{"formula": "H4CdCN2OCl2", "sg": "P-1", "case": "Br substituting for Cl (2-fold site), 1 in 8", "xc": "HSE06+D3(BJ)", "substitution energy E_sub [eV]": 0.3}
{"formula": "HfSnO₄", "sg": "I4̄m2, No. 119", "case": "In_Hf, 1/5 substitution", "xc": "LDA", "remark": "doubtful: it includes the strain energy of another functional's geometry", "substitution energy E_sub [eV]": 8.3}
{"formula": "Cr₂AgS₄", "sg": "I4₁/amd, No. 141", "case": "Hg_Ag, 1/4 substitution", "xc": "AM05", "remark": "doubtful: it includes the strain energy of another functional's geometry", "substitution energy E_sub [eV]": -0.1}
{"formula": "CdSe", "sg": "Fm-3m", "case": "Ag substituting for Cd, 1 in 16", "xc": "PET-OMat-S (machine-learned potential)", "substitution energy E_sub [eV]": 1.1}